Calculated properties

When TaNb2VO8 (space group #10) is calculated with r²SCAN, the unit-cell parameter a is 4.766 Å, the unit cell dimension b is 3.052 Å and the lattice parameter c is 9.570 Å.
When a sheet of NbO2I (space group Pnma) (2 layers) is calculated with HSE06+D3(BJ), the computed Eg (direct) is 1.932 eV.